Simulation summary

Compound, Symmetry, System, Theory, Remark, Result
H-terminated Si(111) (one H per top-layer Si atom), -, "Hf atom (in Cl3Hf; bonded to 3 Cl, and to Si of the surface) of the adsorbed product of the step Si-H* + HfCl4 → Si-HfCl3* + HCl, coverage 0.87 per nm²", HSE06 ΔSCF on r2SCAN+rVV10 geometries, "its lab check passed, but had no case like this; its calibration, in a metal, may not carry over; the product may have lower forms; less sure, as electrons probably drifted into a level that the hole pulls down; less sure for a transition metal in a compound", hafnium 4f7/2 ionisation energy referred to the adsorbate-free surface's vacuum level after calibration against a single measured line 21.80 eV
gas-phase dissociative electron attachment e⁻ + Ru(allyl)I(CO)2 → RuI(CO)2⁻ + allyl, -, -, r2SCAN-D4//ωB97X-D3(BJ), not checked against measurements, thermochemical threshold at 0 K -0.43 eV
CH₃CH(CH₃)O/W(110), -, -, r2SCAN+rVV10//rev-vdW-DF2, the same calculation in rev-vdW-DF2 missed its lab check, "formation energy relative to CH₄(g), H₂O(g) and H₂(g) 0.32 eV"
rutile TiO₂, "P4₂/mnm, no. 136", "Ga-for-Ti substitution (GaTi), with the pure elements as reservoirs", rev-vdW-DF2 with HSE06 band edges, not checked against measurements, E_form (EF at midgap) 4.45 eV; most stable charge state with the Fermi level at midgap -1 e